Calculated properties

Within mBEEF, Sr substituting for Ba in tetragonal BaTiO3 (P4mm) (1 in 8) (remark: doubtful: it includes the strain energy of another functional's geometry) is found to have a ΔE_sub of -0.15 eV. Within DFT-HSE06, a neutral S vacancy (site 3 of 3) in Sc8P3S4 (C2/m) (30-atom cell) is found to have a mean density of states in a window of roughly ±0.4 eV centred on EF of 0.360 states/eV per atom. MgScPd4Ga2 (R-3m) was studied in DFT-PBEsol, where its elastic stiffness coefficient c33 equals 227.4 GPa, its elastic stiffness coefficient c44 equals 30.50 GPa, its ν_VRH equals 0.384, its isotropic aggregate VP equals 4.655 km/s, its transverse sound velocity vt of the polycrystalline aggregate equals 2.023 km/s and its θD from elastic constants equals 274.9 K. SnSiTe3 (P-31m) was studied in DFT (LDA), where its mean density of states in a window of roughly ±0.4 eV centred on EF equals 0.358 states/eV per atom. The (10-11) surface of YTi6Sn4 (R-3m) (4.8 Å film) was studied in DFT-HSE06 (remark: doubtful: it includes the strain energy of another functional's geometry), where its surface energy equals 1.55 J/m^2. Within HISS, Pt replacing Ni (Pt_{Ni}) in Ni2TiSc (P4/mmm) (25% Pt doping) is found to have a mean density of states in a window of roughly ±0.4 eV centred on EF of 0.478 states/eV per atom. Within DFT-HSE06, a neutral N interstitial in CaRu6P4 (P-6m2) (33-atom cell) is found to have a mean density of states in a window of roughly ±0.4 eV centred on EF of 0.358 states/eV per atom. A (10-11) slab of Sn7In6 (R-3m) (film thickness 10.9 Å) was studied in DFT-PBEsol (remark: doubtful: the cells may differ in a second way, such as a distortion that only some of them made, so their differences needn't come from the stated change), where its work function equals 3.99 eV. Na2MnSiO4 (Pc) was studied in DFT-r2SCAN, where its cell length a equals 5.319 Å, its length of lattice vector b equals 5.624 Å and its length of lattice vector c equals 8.742 Å. PtAs2 (Pa-3) was studied in TASK, where its effective mass of electrons equals 0.12 m_e. WTaSi (Ima2) was studied in vdW-DF-cx, where its mean density of states in a window of roughly ±0.2 eV centred on EF equals 0.721 states/eV per atom. Cl replacing Se (Cl_{Se}) (site 2 of 2) in Ga5InSe2S4 (Cm) (substituted fraction x = 1/6) was studied in rVV10, where its ΔE_sub equals 0.52 eV. Within DFT-r2SCAN, the (110) surface of PdNi3B2 (Fmm2) (3.7 Å film) (remark: doubtful: the cells may differ in a second way, such as a distortion that only some of them made, so their differences needn't come from the stated change) is found to have a surface energy of 1.88 J/m^2. A 2D sheet of HfSn2SiO6 (R3) (number of layers: 4) was studied in r²SCAN+rVV10 (remark: doubtful), where its ionization energy equals 4.66 eV. Pd4Sr2GeAs3 (C222) was studied in HSE12, where its mean density of states in a window of roughly ±0.4 eV centred on EF equals 0.382 states/eV per atom. Within DFT-r2SCAN, a (0 1 0) slab of InAgSeTe (Cc) (film thickness 8.8 Å) is found to have an electron affinity χ of 4.23 eV. Within PET-OMat-S (machine-learned potential), vanadium replacing Mo in β-Mn-type Al2Mo3C (substituted fraction x = 1/12) is found to have a ΔE_sub of -0.53 eV. Zn2PCl (I-42d) was studied in PBEsol+D3(BJ), where its effective mass of electrons equals 0.18 m_e. Within DFT-HSE06, a (11-20) slab of Sn2CuPd (P-3m1) (film thickness 8.2 Å) is found to have a computed bandgap of 0.00 eV. A neutral vacancy on the Hf sublattice (V_{Hf}) (next to 8 Cu) in Cu2RuHf3 (P4/mmm) (24 atoms per supercell, pure elements as reference) was studied in SG4 (remark: doubtful: it includes the strain energy of another functional's geometry), where its formation energy equals 2.68 eV. CdZnHg2STe3 (Amm2) was studied in DFT-PBEsol, where its D_calc equals 6.798 g/cm3, its average nearest-neighbor distance ⟨dNN⟩ equals 2.594 Å, its cell length a equals 4.403 Å, its length of lattice vector b equals 8.831 Å, its length of lattice vector c equals 12.49 Å and its average distance between Hg and its 4 nearest neighbours equals 2.747 Å. Within SOGGA, Ti replacing Zr (Ti_{Zr}) (site 2 of 3) in Al2W3Zr3C4 (P3m1) (substituted fraction x = 1/12) (remark: doubtful: it includes the strain energy of another functional's geometry) is found to have a ΔE_sub of -0.04 eV. The (11-20) surface of MgLa2NbO6 (R-3) (11.4 Å film) was studied in r²SCAN+rVV10, where its ionization energy equals 3.49 eV. Within DFT-r2SCAN, Hf replacing Mo (Hf_{Mo}) in β-MoB2 (R-3m) (substituted fraction x = 1/8) is found to have a mean density of states in a window of roughly ±0.4 eV centred on EF of 0.258 states/eV per atom. A 2D sheet of ScI3 (R-3) (number of layers: 2) was studied in HISS, where its ionization energy equals 7.26 eV. Ir substituting for Pt (4-fold site) in Ba2Pt3AuGa4 (P-4m2) (1 in 12) was studied in r²SCAN+SOC, where its mean density of states in a window of roughly ±0.4 eV centred on EF equals 0.522 states/eV per atom. A (0 1 0) slab of Bi2AgO3F (P21/m) (film thickness 3.5 Å) was studied in DFT-HSE06, where its electron affinity χ equals 2.13 eV. Within HISS, the (001) surface of Ag5Al6 (C2/m) (13.3 Å film) is found to have a computed bandgap of 0.00 eV. P replacing As (P_{As}) in CuGeAsS (R3m) (25% P doping) was studied in PBEsol+SOC, where its mean density of states in a window of roughly ±0.4 eV centred on EF equals 0.125 states/eV per atom. Within rev-vdW-DF2, Bi replacing Sn (Bi_{Sn}) in 2H-SnS2 (P-3m1) (substituted fraction x = 1/9) (remark: doubtful) is found to have a total spin magnetic moment of the cell of 0.480 μ_B and a largest local magnetic moment (spin contribution) of 0.048 μ_B. Hf3S5Te (R3) was studied in HSE06+D3, where its hole effective mass (harmonic mean over directions) equals 0.363 m_e. Te replacing I (Te_{I}) (site 2 of 2) in AgCs4I3 (Cmmm) (substituted fraction x = 1/12) was studied in DFT-r2SCAN, where its cell length a equals 10.99 Å, its length of lattice vector b equals 15.50 Å, its length of lattice vector c equals 5.489 Å, its average of the 6 shortest interatomic distances from the doping site equals 3.851 Å and its relative change in volume per atom equals 0.137 %.